Simulation summary

Ca2PbSe3 in No. 164; DSH; calculated bandgap energy 2.6 eV
CeNiO3 in R-3c; r2SCAN; magnetization M 0.4 μ_B/atom
FrAuS in No. 63; HSE06; calculated bandgap energy 2.2 eV
AsSeCl in No. 160; HSE06+D3(BJ); calculated bandgap energy 1.7 eV
SrCaY2Au4Zn4 in No. 12, -2.4% isotropic strain within the (001) plane; HSE06; V/N 22 Å3/atom
Li3Ga in No. 225, 3 GPa; r²SCAN+D3(BJ); calculated bandgap energy 0.0 eV
SrH4O2BrCl in No. 8; LDA; static k value 5
BaPtSeO6 in No. 149; MS1; m_e* 1.05 m₀
Zr4PdHg in No. 123; BEEF-vdW; elastic constant C33 113.4 GPa; elastic constant C44 66.94 GPa; Poisson's ratio (Voigt–Reuss–Hill average) 0.348; longitudinal sound velocity v_l (polycrystalline) 4.267 km s⁻¹; isotropic aggregate V_S 2.059 km s⁻¹; Debye temperature Θ_D from the average sound velocity 247.2 K
ordered W0.5Mo0.5Se2 in No. 8; r²SCAN+D3(BJ); V/N 21 Å3/atom
Rb2H2S in C2/c; r2SCAN; density 2.891 g/cm3; average nearest-neighbor distance 2.231 Å; a 9.667 Å; cell parameter along the b axis 5.482 Å; c-axis length 9.526 Å; cell angle beta (conventional cell) 111.1 °
AlNb5 in No. 65, 7.5 GPa; PBEsol (remark: without LO-TO splitting); ω_max(Γ) 343 cm⁻¹
ordered Sn0.25Ge0.75 in No. 160; optB86b-vdW; average DOS within approximately ±0.2 eV of the Fermi level 0.078 states/eV per atom
CaZrCu2 in P4/mmm; optB88-vdW; V/N 20 Å3/atom
ordered AlP0.5As0.5 in No. 26, under uniaxial strain of +0.5% in the [100] direction; GFN1-xTB (tight binding); strain energy 0.151 meV per atom; axial stress under uniaxial loading (tensile positive) 0.451 GPa
ZnZrF6 in No. 148; PBEsol; lowest ω_opt(Γ) (< 0 if imaginary) 15.53 cm⁻¹; mean high-frequency relative permittivity 2.233; n_avg (long-wavelength limit, mean over directions) 1.494; refractive index difference n_e − n_o 0.001
Zr2SnPtS8 in No. 156; r²SCAN+rVV10; formation energy -1.2 eV/atom
NiB in P63/mmc; PBEsol; average DOS within approximately ±0.2 eV of the Fermi level 0.606 states/eV per atom; average electron speed at the Fermi level 3.552 10⁵ m/s; directionally averaged bare plasma frequency 6.062 eV; Drude plasma frequency for light polarized in the basal plane 6.165 eV; intraband plasma frequency ω_p (E ∥ c) 5.852 eV; (ρλ)_avg over directions 7.117 10⁻¹⁶ Ω m²
Bi2Sb2SSeTe4 in No. 8, under uniaxial strain of -2% in the [001] direction; optPBE-vdW; calculated bandgap energy 0.5 eV
Nb2PtNi in No. 139; HSE06; average DOS within approximately ±0.2 eV of the Fermi level 0.558 states/eV per atom; average electron speed at the Fermi level 5.867 10⁵ m/s
Cd5Se4Te in I4/m; PBEsol; V/N 23 Å3/atom
SrYAuSTe2 in No. 63, lattice parameters set to SrLaAuSTe2 values; HSE06; calculated bandgap energy 1.6 eV
SrSn4SeS4 in No. 44; PET-OMAD-S (machine-learned potential); highest Gamma-point phonon wavenumber of the calculated cell 232.7 cm⁻¹
NiAu2Si in No. 119; r2SCAN; average DOS within approximately ±0.2 eV of the Fermi level 0.494 states/eV per atom; average electron speed at the Fermi level 4.450 10⁵ m/s